Simulation summary

compound; space group; case; theory; remark; result
Si-H cleavage by H2O(l) in Si(OH)3-H; -; in neat water with 3 additional explicit waters, associative route; ωB97M-V/SMD//B3LYP-D4; this method missed its lab check; "electronic complexation energy (reactant complex minus separated reactants) -43.0 kJ/mol; TS1 electronic energy relative to infinitely separated reactants (Si-O bond forming, 2 H transfers) 34.8 kJ/mol; Eel(adduct intermediate) − Eel(separated reactants) 25.3 kJ/mol; electronic energy of TS2 (Si–H bond cleavage and H transfer) relative to separated reactants 58.0 kJ/mol; electronic energy change from the isolated reactants to the product complex -98.6 kJ/mol"
gaseous Zn(NEt2)2; -; name: bis(diethylamido)zinc; B2GP-PLYP-D3(BJ)//ωB97X-D3(BJ); not checked against measurements; "vertical ionization potential 7.35 eV; adiabatic ionization energy 7.13 eV"
pristine Ir(111); -; "B atom (in B2H3; bonded to 2 H and B, and to 2 Ir of the surface; one of 2 alike) of reacted B2H6 (split into B2H3 (on Ir) and 3 × H (on Ir)), surface coverage 0.98 nm⁻²"; PBEsol ΔSCF on r²SCAN+rVV10 geometries; "its lab check passed, but had no case like this; other products may be lower"; B 1s binding energy (referenced to the Fermi level, calibrated to one measured line) 188.93 eV
a single Ru adatom on Cu(100) with Pt in a quarter of its top layer; -; -; DFT (PBEsol); "the same calculation in r2SCAN+rVV10 missed its lab check on metal adatoms; the adatom is metastable, as it's lower once it enters or rearranges the surface; the added element's arrangement is assumed"; adatom adsorption energy, E_ads = E(slab+atom) − E(slab) − E(atom) -4.671 eV
surface reaction CH2CHCH2O_ads → CH2CHCHO_ads + H_ads on single-crystal Ru(0001); -; -; optB88-vdW//rev-vdW-DF2; not checked against measurements; ΔrE for separately adsorbed species -0.35 eV
solid Hf(C6H10NO2)2(OtBu)2 (C6H10NO2 has SMILES CC([O-])=CC(=O)N(C)C); -; molecular crystal, space group C2/c, Z = 2 in the primitive cell, hypothetical structure based on the Ti analogue; rev-vdW-DF2; -; "average Hf-O bond distance 2.075 Å; shortest intermolecular hydrogen–hydrogen contact distance 2.27 Å; shortest intermolecular d(O···C) 3.19 Å; shortest intermolecular d(C···H) 2.96 Å; shortest intermolecular d(Hf···C) 4.04 Å"
reaction Si(OH)2F-OSiH3 + HF + HCl (aq, Si-O cleavage, SiO2 cluster model); -; 3 additional explicit water molecules, 1 M preassociated etchant, associative pathway; r²SCAN-D4/SMD//B3LYP-D4; "this method missed its lab check; the change with temperature is unreliable"; base-10 logarithm of the per-bond Eyring rate in s⁻¹ at 80 °C and a pre-associated etchant concentration of 1 mol L⁻¹ 5.0
H⁻ + ZnI⁺ ion-pair channel of gas-phase ZnHI under electron impact; -; -; B2GP-PLYP-D3(BJ)//ωB97X-D3(BJ); not checked against measurements; 0 K thermochemical threshold energy 10.90 eV
amorphous HfO2 with 6.7 OH per nm²; -; reaction O-H* + Ru(C6H6)(chd) → O-Ru(chd)(C6H6·H)* (Ru(C6H6)(chd) = (benzene)(1,3-cyclohexadiene)ruthenium), 1.19 nm² cell, gas at 10 Pa; transition-state theory on r²SCAN+rVV10; "this method missed its lab check on sticking probabilities; a lower path may exist; one patch of a glass that a learned potential made; with estimated vibrations"; "log10 of the forward prefactor in s⁻¹ at 250 °C, with the adsorbed state as the initial state 11.5; common logarithm of the forward reaction rate coefficient (per second, from the adsorbed state) at 250 °C -6.4"
second intermediate in the aqueous cleavage of the Si-Si bond of Si(SiH3)2(OH)-SiH3 (a cluster model of silicon) by HF; -; "6 further explicit waters, etchant at 1 mol/L, associative path; at this point: with the bond broken and a new group on the center"; B3LYP-D4/C-PCM; -; "distance between the central Si and the leaving Si 4.141 Å; length of the new Si-F bond 1.645 Å; angle subtended at the central atom by the added group and the leaving group 104 °"
P-doped Si3Ge (P-4m2, 3.12% of Ge sites substituted, 3.8×10²⁰ cm⁻³); -; neutral dopants arranged periodically in an ordered alloy, fixed undoped r2SCAN cell, without spin-orbit interaction; HSE06 on r²SCAN geometries; "this method missed its lab check; the sampled k-points may miss some valleys"; "optical effective mass of the undoped host with the same number of electrons added in a jellium background 0.419 m₀; unscreened free-carrier plasma energy of the undoped crystal with as many electrons and a uniform neutralising background 1.11 eV"
a-InGaZnO4; -; "Zn atom (bonded to 4 O; 3.15 Å from the defect) at interstitial H (charge -1; as H on metal; nearest metals Zn at 1.7 Å, Zn at 1.8 Å, Ga at 3.0 Å, Ga at 3.0 Å and Zn at 3.2 Å)"; r2SCAN meta-GGA; "such values missed their lab check; a learned potential made the glass; usually not the lowest form at this charge"; "⁶⁷Zn quadrupolar coupling constant C_Q 15.7 MHz; electric-field-gradient (EFG) asymmetry η 0.51"
non-crystalline Ga-Zn oxide of metal composition Ga:Zn = 1:2; -; "O atom (bonded to 2 Ga and 1 Zn; 3.84 Å from the defect) at interstitial H (charge -1; as H on metal; nearest metals Zn at 1.6 Å, Zn at 1.8 Å, Zn at 2.8 Å, Zn at 3.2 Å and Ga at 3.3 Å)"; r2SCAN meta-GGA; "not checked against measurements; a learned potential made the glass; usually not the lowest form at this charge; includes a lasting rearrangement of the glass; without the cell's charged background, about 0.2 eV higher per unit of positive charge; with the core hole its sign may differ"; "initial-state oxygen 1s core-electron binding energy minus its mean value in the film without defects 0.20 eV; O 1s binding energy shift without final-state effects, relative to the same atom in the absence of the defect -0.03 eV"
hydrogenated amorphous silicon carbonitride (a-SiCN:H, 39 at.% H, Si36N22C28H54 cell); -; reaction Si-C + HBr → Si-Br + H-C of one molecule with one Si-C bond, at one 1.87 Å bond picked for a low product, with the attacked Si bonded to 1 H, 1 N and 2 C, and the leaving C to 4 Si at angles of 104°, 108° and 129° to the bond; rev-vdW-DF2 on r²SCAN+rVV10 geometries; "not checked against measurements; the glass is a bond-switching model"; initial-state energy (molecule next to the bond) referenced to the free gas and the bare glass -0.44 eV
amorphous TiO2 with 4.1 OH/nm²; -; "reaction Ru(tmm)(CO)3 → Ru(tmm)(CO)2* + CO (Ru(tmm)(CO)3 = tricarbonyl(trimethylenemethane)ruthenium) at a full inhibitor layer of butanethiol (bound by BuSH + OH* → C4H9S* + H2O; 2.7 per nm²), less one molecule per cell,, 1.46 nm² periodic slab model"; HSE06-D3(BJ)//r²SCAN+rVV10; "not checked against measurements; one patch of a glass that a learned potential made"; "E(adsorbed products) − E(separated reactants) 0.71 eV; E(separated products) − E(separated reactants) 0.85 eV"
SiGe (F-43m) with In replacing 3.12% of the Ge atoms (7.3×10²⁰ cm⁻³); -; neutral dopants arranged periodically in an ordered alloy, fixed undoped r2SCAN cell, without spin-orbit interaction; LAK on r²SCAN geometries; not checked against measurements; "valence band maximum relative to the Fermi level 0.265 eV; EC − EF 1.261 eV"
amorphous In-Ga-Zn oxide (In:Ga:Zn = 1:3:6); -; Zn atom (bonded to 4 O at 1.89 to 2.04 Å), defect-free, quenched sample 2; LAK on r²SCAN geometries; "such values missed their lab check; a learned potential made the glass"; ⁶⁷Zn quadrupolar coupling constant C_Q 18.4 MHz
layered hexagonal (held flat) ZnO with uncompensated vacancies on 6.25% of the O sites; -; Zn48O45 cell at its equilibrium lattice parameters; DFT-LDA; not checked against measurements; "a-axis lattice constant 3.327 Å; unit-cell parameter c 4.452 Å"
model native oxide of W: a-WO3, 4.1 OH nm⁻²; -; "reaction MoCl5 → MoCl4* + Cl* at a full inhibitor layer of (dimethylamino)trimethylsilane (bound by SiMe3(NMe2) + H* → SiC3H9* + C2H7N; 2.7 per nm²), surface cell area 1.46 nm², p = 10 Pa"; transition-state theory on optB88-vdW//r²SCAN+rVV10; "not checked against measurements; a higher saddle may lie on the way; an unconfirmed saddle; one patch of a glass that a learned potential made; with estimated vibrations"; "Arrhenius activation energy for reaction from the adsorbed state (400 °C) 1.12 eV; common logarithm of the forward reaction rate coefficient (per second, from the adsorbed state) at 400 °C 2.7; log10 of the forward turnover frequency in s⁻¹ at 400 °C, neglecting the reverse reaction -6.0"
the reaction RuO4* → RuO3* + O* on Al-terminated RuAl(100); -; -; rev-vdW-DF2; "this method puts whole depositions too far uphill; the surface itself rearranges"; ΔrE for separately adsorbed species -0.16 eV
amorphous Al2O3 with 7.2 OH per nm²; -; "reaction [C4H10N]* + MoO2Cl2 → Cl* + [C4H10N]MoO2Cl* at a full inhibitor layer of butylamine (bound by BuNH2 + OH* → C4H10N* + H2O; 3.6 per nm²), less one molecule per cell,, 1.11 nm² cell"; HSE06-D3(BJ)//r²SCAN+rVV10; "not checked against measurements; one patch of a glass that a learned potential made; other bonds change too; the slab has a lower form"; "E(adsorbed products) − E(separated reactants) -1.93 eV; E(separated products) − E(separated reactants) 0.31 eV"
HfZrO4; #7; V_Zr, net spin moment: 0 μB for charge 0, 1 μB for charge -1; DD-r²SCAN; the same atoms are lower as another defect; "mass-weighted structural difference ΔQ = (Σ mi ΔR_i²)^½ between charge states 0 and -1 6.40 amu^½ Å; maximum ionic displacement between the 0 and -1 charge states 1.07 Å"
α-cristobalite SiO2(101) with 4.9 Q³ silanols/nm²; -; "Cl atom (in Cl4H2NSi2; bonded to Si; Cl-Si 2.05 Å) of the adsorbed product of the step O-Si(SiCl3)Cl2* + NH3 → O-Si(SiCl3)Cl(NH2)* + HCl (earlier: Si2Cl6 binds at O-H and loses Cl as HCl; SiCl3 = trichlorosilyl), surface coverage 0.61 nm⁻²"; r²SCAN+rVV10; the product may have lower forms; z − z(top heavy atom of the adsorbate-free surface) 2.4 Å
Mg-doped wurtzite ZnO with Mg on 50% of cation sites; -; film orientation (0001), +1% biaxial strain, Zn24Mg24O48 simulation cell, one quasi-random structure; DFT-LDA; not checked against measurements; k_t² 21.2 %
gaseous PdBr2; -; name: palladium dibromide; ωB97M-V without VV10//ωB97X-D3(BJ); -; net dipole moment 3.27 D
O diffusion into the Si-terminated C54-TiSi2(111) surface; -; axes a < b < c, the most weakly bound atom of an adsorbed layer of 10.3 O atoms/nm² (7 per cell), with the others left on the surface, from its most stable site up to 2.15 Å deep to that 2.15 to 4.3 Å deep; rev-vdW-DF2 + harmonic transition-state theory; "not checked against measurements; the clean surface is partly reconstructed; metastable, as a structure with another adatom moved lies lower; rough, as the saddle is mainly a motion of other atoms"; "log₁₀ rate constant (s⁻¹) at 200 °C -7.1; log₁₀ rate constant (s⁻¹) at 300 °C -3.6; log₁₀ rate constant (s⁻¹) at 400 °C -1.2"
otherwise adsorbate-free Si(001) 2×1 surface with one P atom in the subsurface directly under the adsorption site; -; reaction Cl* + H* → HCl(g) (recombinative desorption) at the two atoms of one dimer (Si-Cl and Si-H), 2.36 nm² simulation cell; HSE06-D3(BJ)//r²SCAN+rVV10; "not checked against measurements; its electronic state is in doubt"; net reaction energy to the desorbed, separated products 2.96 eV
amorphous HfO2 on amorphous SiO2 (model 2); -; model's 10 O atoms bonded to two Hf and one Si in the amorphous SiO2 in a stack; PBEsol on HSE06 geometries; "atoms' shifts narrowly missed their lab check; one small model of the interface; includes this model's interface dipole"; "mean initial-state ΔBE(O 1s) relative to the a-HfO2 interior average 0.19 eV; minimum initial-state O 1s core-level shift relative to the mean line inside the amorphous HfO2 -0.32 eV; highest initial-state O 1s binding energy shift with respect to the average inside the a-HfO2 0.65 eV"
the gas-phase reaction SiMe3(NMe2) → SiMe3 + NMe2; -; -; a collision-limit estimate on CCSD(T)//PBE0-D3(BJ); not checked against measurements; "log10 of an upper bound on the high-pressure rate constant in s⁻¹ at 200 °C -24.6; log10 of an upper bound on the high-pressure rate constant in s⁻¹ at 300 °C -16.9; log10 of an upper bound on the high-pressure rate constant in s⁻¹ at 400 °C -11.5"
an O vacancy with added N near the interface of amorphous Al2O3 on amorphous InGaZnO4; -; 1.4 Å into the amorphous Al2O3 from interface 2; HISS; "one site in one model; a nearby site is lower; a lower state of another sort isn't counted; a lower structure may be missing; not checked against measurements"; "passivation energy with respect to molecular N2 for EF at midgap of amorphous InGaZnO4 (exothermic < 0) 3.31 eV; passivation reaction energy with NH3 as source and 3/2 H2 as by-product, EF at mid-gap of amorphous InGaZnO4 (negative if exothermic) 4.54 eV"
wurtzite ZnO with Mg on 75% of the cation sites; -; stress-free, one quasi-random Mg36Zn12O48 cell, uniform polarization reversal through the layered hexagonal structure; HSE06 on r²SCAN+rVV10 geometries; "not checked against measurements; the path passes a structure below both polar states"; polarisation switching barrier 19.9 meV per formula unit
Si; -; (V_Si–Te_Si) defect complex, net spin moment: 1 μB for charge +1, 2 μB for charge 0; HISS; "the spin is unsure; this method missed its lab check"; "ε(+/0) − Ev 0.68 eV; Ec − ε(+/0) 0.74 eV"